Compound & Space group & Case & Theory & Remark & Result \\
\hline
amorphous In-Ga-Zn oxide (In:Ga:Zn = 1:1:2) & - & Ga atom (bonded to 4 O at 1.82 to 1.86 Å) (the 3rd highest in coupling of 3 such), defect-free, quenched sample 7 & r2SCAN with semicore states & such values missed their lab check; a learned potential made the glass & quadrupole interaction constant C_Q of the ⁷¹Ga nucleus -15.5 MHz \\
quartz (SiO$_{2}$) & P3$_{2}$21 & (C$_{\mathrm{O}}$ + K$_{\mathrm{i}}$) complex, most stable configuration of each charge state & HSE06 hybrid DFT & the supercell may bias an open shell's anisotropy; depends on the cell's size; not checked against measurements & rate of change of the formation energy with equibiaxial tensile strain in (001), charge +1, Fermi level at the top of the valence band -168 meV/%; strain sensitivity of the defect formation energy under [100] uniaxial tensile stress, signed minimum over orientations (q = +1, Fermi level at VBM) -122 meV/%; upper limit over orientations of the formation energy vs. tensile strain slope, uniaxial stress along [100], charge +1, Fermi energy at the valence band edge -54 meV/% \\
isolated Mo_ad on Al(111) (biaxial tension, ε = 3%) & - & - & r2SCAN+rVV10 & functionals disagree on its spin & distance to the closest Al atom at the transition state for the easiest surface hop 2.58 Å; adatom z coordinate at the saddle point of the easiest hop, with the clean surface's topmost atom at z = 0 1.92 Å; Bader partial charge at the lowest-barrier hop's transition state -1.00 e; magnitude of the adatom's Hirshfeld magnetic moment (spin only) at the easiest hop's transition state 3.41 Bohr magnetons \\
ordered Mg$_{0.125}$Zn$_{0.875}$Se & F$\bar{4}$3m & Ni$_{\mathrm{Mg}}$, alloy with ordered site occupancies & r2SCAN with HSE06 band edges & less sure for a partly filled d or f shell; the host's gap may be too narrow; this method missed its lab check & (+/0) donor level above the valence band 0.41 eV; donor ionization energy (+/0) 2.09 eV; acceptor ionization energy (0/-) 1.97 eV; (0/-) acceptor level below the conduction band 0.52 eV \\
zincite (ZnO) & - & (Ag$_{\mathrm{Zn}}$ + N$_{\mathrm{O}}$) complex, charge 0, spin 1, about C1 symmetry, nucleus: N with 3 Zn at 1.97 to 2.08 Å and 1 Ag at 2.02 Å, part of the defect and with the most spin & HSE06 hybrid DFT & the ground state is unsure & ¹⁴N Fermi contact hyperfine constant 16.7 MHz; nitrogen-14 anisotropic hyperfine parameter (A∥ − a)/2 -13.1 MHz; C$_{Q}$(¹⁴N) -4.58 MHz; asymmetry of the EFG tensor 0.17; atomic spin population (Voronoi partitioning) 1.039 electrons; local s-channel spin population (PAW-sphere projection) 0.025 electrons \\
InF3(01-12) & - & reaction In* + F* + Hacnac(g) → In(acnac)* + HF(g) (acnac = 4-iminopent-2-en-2-olate) at a top In atom (originally bonded to 6 F), 1.17 nm² cell & HSE06-D3(BJ)//r2SCAN+rVV10 & not checked against measurements & energy of reaction for ligand uptake -0.48 eV \\
surface reaction CH$_{2}$CH(O)CCH* + O* ⟶ CHCCH(CH)O* + OH* on the Ir(100) slab & - & - & rev-vdW-DF2 & not checked against measurements & reaction energy relative to isolated adsorbed species, without coadsorbate interactions -0.24 eV \\
c-BN & - & Mn$_{\mathrm{i}}$ & HSE06 hybrid DFT & a lower state may be missing; this method missed its lab check & q$_{max}$ (stable charge states) 2 e; minimum stable charge q$_{min}$ -1 e \\
oxygen vacancy near the a-La$_{2}$O$_{3}$/a-HfO$_{2}$ interface & - & with the Fermi level at the a-La$_{2}$O$_{3}$ VBM and O$_{2}$ molecules as reference state, 0.5 Å into a-La$_{2}$O$_{3}$ from interface 1, bonds to 1 hafnium and 3 lanthanum & HISS & one site in one model; a lower structure may be missing; not checked against measurements & defect formation energy E$_{f}$ for q = +2 -1.28 eV \\
non-crystalline In-Ga oxide of metal composition In:Ga = 1:5 & - & In atom (neighbours O at 2.09, 2.10, 2.11 and 2.54 Å; nearest metal Ga at 3.17 Å; 1.84 Å from the defect) with the most spin in its sphere at an O vacancy with one H 3.9 Å away (charge 0; as H on metal; the missing O was bonded to 1 In and 2 Ga; the metals nearest to the vacant site are Ga at 1.8 Å, In at 1.8 Å, Ga at 2.3 Å, In at 3.3 Å and Ga at 3.5 Å) & HSE06 on r2SCAN geometries & a learned potential made the glass; this form is never the stable one in HSE06 & l = 0 component of the spin population in the atom's PAW augmentation sphere 0.102 electrons; n$_{p}$↑ − n$_{p}$↓ within the atomic PAW sphere 0.069 electrons; n$_{d}$↑ − n$_{d}$↓ in the atom's PAW sphere 0.006 electrons \\
a shorted capacitor of wurtzite Al0.67Sc0.33N (0001) on Pt(111) and under W-ended WN(0001) & - & 8 cation planes thick, ordered alloy with zigzag chains of the rarer cation, fcc Pt and NiAs-type WN strained to fit the film, abrupt single-domain model, polarized toward the top interface, planes counted from the interface that the polarization points away from & r2SCAN+rVV10 & not checked against measurements & DOS at the Fermi level in cation layer 7 0.014 per eV per cation; DOS at the Fermi level in cation layer 8 0.079 per eV per cation \\
one Br atom on free-standing graphene with a divacancy rebuilt as three pentagons and three heptagons & - & - & rev-vdW-DF2 on r2SCAN+rVV10 geometries & r2SCAN+rVV10 missed the one such barrier measured; bonds of the sheet break open; the atom probably desorbs more easily than it passes; partly strain, at r2SCAN+rVV10's lattice constant & through-sheet diffusion barrier measured from the landing position 8.53 eV \\